When MgPtGa (P-6m2) is calculated with GGA-PBEsol, the mean atomic volume is 16.1 Å3/atom. When Ba2TiSnO6 (P4/mmm) is calculated with rigid-ion Morse (force field), the mean atomic volume is 13.4 Å3/atom. When WNi3AlGa (P4mm) is calculated with r²SCAN, the mean atomic volume is 12.2 Å3/atom. When CdGePAs (Pc) is calculated with GGA-PBEsol, the mean atomic volume is 23.5 Å3/atom.